crystal & case & method & Hirshfeld spin population on the arsine ligand \\
\hline
gaseous LaCl3(AsH3)⁻ & doublet, anion of: (arsine)trichlorolanthanum & ωB97X-D3(BJ) & 0.16 \\